DFT results

Crystal & Symmetry & Case & Method & Remark & Result \\
\hline
monoclinic HfO2 & P21/c & interstitial Fe, charge -1, spin 1/2, about C1 symmetry, nucleus: Hf with 7 O at 2.10 to 2.26 Å and 1 Fe at 2.70 Å, 2.7 Å from the atom with the most spin & r2SCAN on HSE06 geometries & hardly checked against measurements for such a metal; the orbital term is left out, and may be large; the isotropic part lacks core polarization & isotropic ¹⁷⁷Hf hyperfine coupling a -4.35 MHz; axial ¹⁷⁷Hf hyperfine coupling b (A∥ = a + 2b) -2.70 MHz \\
low-density amorphous InGaZnO4 (5.53 g/cm³) & - & In atom (bonded to 5 O; 3.39 Å from the defect) at interstitial H (charge -1; as H on metal; nearest metals Zn at 1.7 Å, In at 1.9 Å, Zn at 2.9 Å, In at 2.9 Å and In at 3.4 Å) & LAK on r2SCAN geometries & such values missed their lab check, which had only other elements; a learned potential made the glass; usually not the lowest form at this charge & quadrupole coupling C_Q of ¹¹⁵In 190 MHz \\